DFT results

We ran r²SCAN+SOC on W incorporated on the Ag sublattice in B11 AgTi (1 in every 16 substituted) and found that its density of states within about 0.4 eV of the Fermi energy is 0.572 states/eV per atom.
When a neutral Co-on-Nb antisite in NbRhCoGa (I-4m2) (32-atom cell) is calculated with HSE12s, the density of states within about 0.4 eV of the Fermi energy is 0.203 states/eV per atom.
When Se incorporated on the Cl sublattice (3-fold site) in W$_2$K$_4$OCl$_{10}$ (Fmmm) (1 in every 20 substituted) is calculated with r²SCAN+SOC, the density of states within about 0.4 eV of the Fermi energy is 0.448 states/eV per atom.
We ran r²SCAN-L on Al$_2$RhRu (Fm$\bar{3}$m) (remark: doubtful) and found that its density of states within about 0.4 eV of the Fermi energy is 0.385 states/eV per atom.